DFT results

[HSE06@PBE] GeSi3 [R3m]: calculated electronic band gap = 1.1 eV
[LDA] CoNiGeSi [Pmc2₁]: calculated electronic band gap = 0.0 eV
[HSE06] Mg3ZnO4 [R-3m]: calculated electronic band gap = 5.1 eV
[HSE06+D3(BJ)-ATM] BiSbSeS₂ [R3m]: calculated electronic band gap = 0.6 eV